Simulation summary

At the r²SCAN+rVV10 level, BH₃/monolayer MoS₂, freestanding (molecularly adsorbed at 0.72 per nm²) shows a shortest bond from adsorbate B to surface S of 1.95 Å and a largest Δd(B-H) on adsorption of 0.015 Å.